First-principles data

amorphous SiO₂ with 4.1×10¹⁴ OH/cm², reaction O-H* + Ru(tmm)(CO)3 → O-Ru(CO)3(tmm·H)* (Ru(tmm)(CO)3 = tricarbonyl(trimethylenemethane)ruthenium) at a full inhibitor layer of pivalic acid (bound by tBuCOOH + OH* → C5H9O2* + H2O; 2.8 per nm²), less one molecule per cell,, 1.45 nm² cell
functional: optB88-vdW//r2SCAN+rVV10
remark: not checked against measurements; an unconfirmed saddle; one patch of a glass that a learned potential made; the slab has a lower form
apparent barrier (transition state vs. separated reactants): 0.68 eV
barrier height measured from the adsorbed state: 1.65 eV
increase in TS energy caused by the inhibitor, relative to the uninhibited surface, each at its best site: 0.78 eV